Crystal	Symmetry	Functional	Result
Ni2CoGe	I4/mmm, no. 139	r2SCAN	states at the Fermi level 0.72 per eV per atom
NiPt2Zn3	P4/mmm, no. 123	r2SCAN	mean Bader basin volume (Ni) 12.4 Å³; mean Bader basin volume (Pt) 18.0 Å³; mean Bader basin volume (Zn) 10.5 Å³
Ag2AlTeSe4	P1	r2SCAN+rVV10	permittivity at 633 nm (ε1) 11; permittivity at 633 nm (ε2) 5.3
La2Cu3AgGa4	P-4m2, no. 115	r2SCAN	states at the Fermi level per eV per atom of its element (La 5d) 1.08; states at the Fermi level per eV per atom of its element (La 4f) 0.094; states at the Fermi level per eV per atom of its element (Cu 3d) 0.16; states at the Fermi level per eV per atom of its element (Ag 4d) 0.10; states at the Fermi level per eV per atom of its element (Ga 4s) 0.043; states at the Fermi level per eV per atom of its element (Ga 4p) 0.63
NaPbCrCl6	P-31c, no. 163	r2SCAN+U+rVV10	field gradient Vzz (Cr) 0.025 ×10²¹ V/m²; field gradient's asymmetry (Cr) 0.00; quadrupole coupling size (Cr) 0.091 MHz; highest NQR line (Cr) 0.045 MHz; field gradient Vzz (Cl) 10.4 ×10²¹ V/m²; field gradient's asymmetry (Cl) 0.94
InTe2O5F	C2221, no. 20	r2SCAN	mean Bader charge (In) 2.10 e; mean Bader charge (Te) 2.45 e; mean Bader charge (O) -1.24 e; mean Bader charge (F) -0.79 e
VWRuPt	Pmmm	r2SCAN	electrons per atom (filled shells, V 3d) 3.9; band centre from the Fermi level (filled shells, V 3d) -1.86 eV; electrons per atom (filled shells, W 5d) 4.9; band centre from the Fermi level (filled shells, W 5d) -2.93 eV; electrons per atom (filled shells, Ru 4d) 7.3; band centre from the Fermi level (filled shells, Ru 4d) -2.81 eV
CrGeON	P4/mmm, no. 123	r2SCAN	electrons per atom (filled shells, O 2p) 5.0; band centre from the Fermi level (filled shells, O 2p) -6.55 eV; electrons per atom (filled shells, N 2p) 4.2; band centre from the Fermi level (filled shells, N 2p) -5.30 eV
La2AgGa10	I4/mmm, no. 139	r2SCAN	electrons per atom (filled shells, La 5d) 2.0; band centre from the Fermi level (filled shells, La 5d) -2.91 eV; electrons per atom (filled shells, La 4f) 0.2; band centre from the Fermi level (filled shells, La 4f) -1.45 eV; electrons per atom (filled shells, Ag 4d) 9.6; band centre from the Fermi level (filled shells, Ag 4d) -6.20 eV
Al3AsSe3	Cm	r2SCAN+rVV10	gap slope with pressure -26.6 meV/GPa; calculated gap slope with log volume 1.24 eV; calculated least direct gap slope with log volume 1.22 eV; hydrostatic bulk modulus 46.7 GPa
Zr2Pd2Al	C2/c, no. 15	r2SCAN	shear modulus 40.1 GPa; Young's modulus 110 GPa; Poisson ratio 0.37; density 7.76 g/cm³; hydrostatic bulk modulus 143 GPa; universal anisotropy index 0.84
Mg3CdSe4	P-43m, no. 215	r2SCAN+rVV10	electron density of states mass 0.20 m_e; effective density of conduction states at 300 K 2.2e+18 per cm³; distance to the next conduction band 1.07 eV; hole mass 1.2 m_e; hole density of states mass 4.2 m_e; effective density of valence states at 300 K 2.1e+20 per cm³